* Ta3C2 (P63/mmc): RPBE (remark: doubtful: the k-mesh, or the interpolation on it, may be too coarse) density of states within about 0.2 eV of the Fermi level 0.573 states/eV per atom
* Sn2SbAuS5 (P3m1): DFT-PBE density of states within about 0.2 eV of the Fermi level 0.510 states/eV per atom
* Ti2S3Te (P3m1), +2% biaxial strain in the (0001) plane: LDA+SOC density of states within about 0.2 eV of the Fermi level 0.667 states/eV per atom
* Co3Ag (Pmmm), (001) plane strained biaxially by +1.5%: DFT-PBE density of states within about 0.2 eV of the Fermi level 1.067 states/eV per atom, mean Fermi velocity 2.865 10⁵ m/s, spin polarisation near the Fermi level -71.55 %, largest spin moment on one atom 1.729 μB
* HgTiNSb (P3m1): TPSS (remark: doubtful) density of states within about 0.2 eV of the Fermi level 0.121 states/eV per atom
* In5Sn (R32): DFT (LDA) (remark: doubtful: the k-mesh, or the interpolation on it, may be too coarse) density of states within about 0.2 eV of the Fermi level 0.489 states/eV per atom
* Au6BSi2 (P-62m): DFT-PBEsol density of states within about 0.2 eV of the Fermi level 0.280 states/eV per atom
* HfTiSi2 (Pmn21), (001) plane strained biaxially by -1.5%: DFT-PBE density of states within about 0.2 eV of the Fermi level 0.286 states/eV per atom, energy relative to the unstrained cell 7.587 meV/atom, mean in-plane stress, positive in tension -5.029 GPa
* HfTi3Si4 (Pm): vdW-DF-cx density of states within about 0.2 eV of the Fermi level 0.290 states/eV per atom
* SnPbZrNbO6 (P4mm), at 5 GPa: DFT-r2SCAN (remark: doubtful) density of states within about 0.2 eV of the Fermi level 0.151 states/eV per atom
* A15 Nb3Al (Pm-3n), +1% (110) biaxial strain, out-of-plane dimension fixed: DFT-PBEsol density of states within about 0.2 eV of the Fermi level 1.444 states/eV per atom, mean in-plane stress, positive in tension 2.974 GPa
* Fe4N (Pm-3m), uniaxial [001] strain of +0.5%: LDA (VWN) density of states within about 0.2 eV of the Fermi level 1.113 states/eV per atom, spin polarisation near the Fermi level -21.98 %, largest spin moment on one atom 2.819 μB [measured: unstrained Fe4N (perovskite type, Pm-3m): ordered moment 3 μB (for Fe, Fe(e) site)]
* LaCu2 (P6/mmm): LDA+SOC density of states within about 0.2 eV of the Fermi level 0.610 states/eV per atom, mean Fermi velocity 5.385 10⁵ m/s
* CdIn2SnO6 (P-6m2): r2SCAN+rVV10 density of states within about 0.2 eV of the Fermi level 0.087 states/eV per atom
* Mn3Ni3AsP2 (P-6): DFT-PBE density of states within about 0.2 eV of the Fermi level 0.649 states/eV per atom, spin polarisation near the Fermi level -51.77 %, largest spin moment on one atom 2.385 μB
* FeCoPtNi (Pmmm), +1.6% (001) biaxial strain, out-of-plane dimension fixed: SCAN density of states within about 0.2 eV of the Fermi level 0.448 states/eV per atom, mean Fermi velocity 4.841 10⁵ m/s, spin polarisation near the Fermi level -34.08 %, largest spin moment on one atom 3.264 μB
* B2NP (P-3m1): DFT (LDA) density of states within about 0.2 eV of the Fermi level 0.287 states/eV per atom, mean Fermi velocity 9.691 10⁵ m/s
* antiperovskite Cr3GaN, +3% [111] uniaxial strain, lateral dimensions fixed: TPSS density of states within about 0.2 eV of the Fermi level 1.051 states/eV per atom
* Ga3InN4 (I4/mmm), on the lattice of Sc3InN4: DFT-PBEsol (remark: doubtful) density of states within about 0.2 eV of the Fermi level 0.079 states/eV per atom
* α-Sn (Fd-3m): WC density of states within about 0.2 eV of the Fermi level 0.097 states/eV per atom
* Gd2SeP (R-3m), +1.5% (0001) biaxial strain, out-of-plane dimension fixed: DFT-r2SCAN (remark: doubtful) density of states within about 0.2 eV of the Fermi level 0.376 states/eV per atom
* PdNiSi2 (P21/m), (001) plane strained biaxially by +1.5%: DFT-PBE density of states within about 0.2 eV of the Fermi level 0.319 states/eV per atom, energy relative to the unstrained cell 4.301 meV/atom, mean in-plane stress, positive in tension 3.301 GPa
* SnGe2Si2 (R3m), -3.6% (0001) biaxial strain, out-of-plane dimension fixed: DFT-PBE density of states within about 0.2 eV of the Fermi level 0.219 states/eV per atom, energy relative to the unstrained cell 29.91 meV/atom, mean in-plane stress, positive in tension -5.422 GPa
* In2AsSb (C222), uniaxial [100] strain of -0.5%: DFT-PBE density of states within about 0.2 eV of the Fermi level 0.418 states/eV per atom, energy relative to the unstrained cell 0.175 meV/atom, uniaxial stress, positive in tension -0.287 GPa
* hcp Hf (P63/mmc): RPBE density of states within about 0.2 eV of the Fermi level 0.795 states/eV per atom, Drude plasma energy (mean over directions) 4.094 eV, Drude plasma energy (in the basal plane) 4.044 eV, Drude plasma energy (along c) 4.194 eV, resistivity times mean free path, ρλ (mean over directions) 14.04 10⁻¹⁶ Ω m², resistivity times mean free path, ρλ (in the basal plane) 15.16 10⁻¹⁶ Ω m²
* TiW2Ta2 (Cm): DFT-r2SCAN density of states within about 0.2 eV of the Fermi level 1.003 states/eV per atom
* WReS2Se2 (P-6m2), (11-20) plane strained biaxially by -0.8%: rev-vdW-DF2 density of states within about 0.2 eV of the Fermi level 0.360 states/eV per atom
* SnSi3 (P3m1), constrained to the GeSi3 lattice: DFT (LDA) density of states within about 0.2 eV of the Fermi level 0.115 states/eV per atom
* PdNi3Ge4 (Pm): DFT-PBEsol density of states within about 0.2 eV of the Fermi level 0.288 states/eV per atom
* LuTiSi (P4/nmm): revPBE density of states within about 0.2 eV of the Fermi level 0.882 states/eV per atom
* WTiO4 (Cmmm): DFT (LDA) density of states within about 0.2 eV of the Fermi level 0.620 states/eV per atom
* alpha-MnTe, (0001) plane strained biaxially by -2%: PBE+rVV10L (remark: doubtful) density of states within about 0.2 eV of the Fermi level 0.183 states/eV per atom